Calculated properties

| Formula | Method | Remark | Result |
|---|---|---|---|
| Pnma BaCO3(001) on P63/m Ba4Ta2O9(0001) | r²SCAN+rVV10 | - | interface separation energy 1.21 J/m2; minimum distance across the interface d_min 2.57 Å; dipole potential step across the interface 0.06 eV |
| tetragonal Sr4As2O(110)/orthorhombic Rb2Se3(110) | r²SCAN+rVV10 with HSE06 band edges | - | VBO (film relative to the substrate) 1.07 eV; CBO (film relative to the substrate) 1.27 eV |
| a-ZrO2/Ru3Rh interface | r²SCAN | a learned potential made the glass; this method failed a lab check: effective work function on HfO₂ | effective work function (EWF) 4.476 eV |
| holmium on top of Cd2SeTe(001) | r²SCAN | - | interfacial energy σ -2.60 J/m2 |
| orthorhombic disilicon dinitride oxide (100)/1L molybdenum disulfide interface | r²SCAN+rVV10 | carriers leaked into the film; an idealized interface; this method failed its lab check | frozen-ion A/C of the interface -0.9 m²/F; extra SiO₂-equivalent thickness with electronic screening only -0.3 Å |
| Fd-3m YIr2(111) on R-3m Ti5Al2C3(0001) | r²SCAN+rVV10 | - | interface separation energy 4.11 J/m2; minimum distance across the interface d_min 2.60 Å; work function of the film minus that of the substrate -1.30 eV |
| gallium nitride with an a-Al0.9Mg0.1O1.24N0.14 overlayer | r²SCAN with hybrid band edges | a learned potential made the glass | VBO (semiconductor relative to the insulator) 1.16 eV |
| thallium(0001)/scandium disilicate (110) (thortveitite structure) interface | r²SCAN+rVV10 | - | interface spacing 2.70 Å |